First-principles data

tetragonal BaIrGe (P4/nmm, no. 129) by r2SCAN -> C33 25.28 GPa, C44 5.74 GPa, polycrystalline Poisson's ratio ν (Hill average) 0.245, longitudinal sound speed in the polycrystalline material 2.716 km s⁻¹, polycrystalline transverse sound velocity 1.579 km s⁻¹, θ_D from the mean sound velocity 168.8 K
hexagonal Hf2Al (P6_3/mmc, no. 194) by HSE06 -> C33 225.8 GPa, C44 75.65 GPa, polycrystalline Poisson's ratio ν (Hill average) 0.259, longitudinal sound speed in the polycrystalline material 4.415 km s⁻¹, polycrystalline transverse sound velocity 2.519 km s⁻¹, θ_D from the mean sound velocity 307.3 K
tetragonal SnBiO2Cl (I4mm, no. 107) by rev-vdW-DF2 -> C33 38.28 GPa, C44 21.98 GPa, polycrystalline Poisson's ratio ν (Hill average) 0.259
In2Al2AsSb3 (P-4m2) by LDA -> C33 77.06 GPa, C44 34.67 GPa, polycrystalline Poisson's ratio ν (Hill average) 0.289, calculated Vickers hardness (empirical relation) 4.132 GPa, longitudinal sound speed in the polycrystalline material 4.217 km s⁻¹, polycrystalline transverse sound velocity 2.297 km s⁻¹
HfTiGe (I4/mmm) by PBEsol -> C33 297.3 GPa, C44 91.17 GPa, polycrystalline Poisson's ratio ν (Hill average) 0.287
hexagonal NaAuI2 (P6_3/mmc, no. 194) by PBEsol -> C33 46.44 GPa, C44 1.01 GPa, polycrystalline Poisson's ratio ν (Hill average) 0.399, longitudinal sound speed in the polycrystalline material 1.696 km s⁻¹, polycrystalline transverse sound velocity 0.694 km s⁻¹, θ_D from the mean sound velocity 67.33 K
tetragonal YSc2InN4 (I4/mmm, no. 139) by PBEsol -> C33 339.8 GPa, C44 126.3 GPa, polycrystalline Poisson's ratio ν (Hill average) 0.234, longitudinal sound speed in the polycrystalline material 7.760 km s⁻¹, polycrystalline transverse sound velocity 4.570 km s⁻¹, θ_D from the mean sound velocity 651.4 K
tetragonal ordered Ba0.8Ca0.2O (I4/m, no. 87) by HSE06 -> C33 126.9 GPa, C44 39.46 GPa, largest normal-mode wavenumber at the simulation cell's Brillouin-zone center 335.1 cm⁻¹, polycrystalline Poisson's ratio ν (Hill average) 0.278, longitudinal sound speed in the polycrystalline material 4.801 km s⁻¹, polycrystalline transverse sound velocity 2.662 km s⁻¹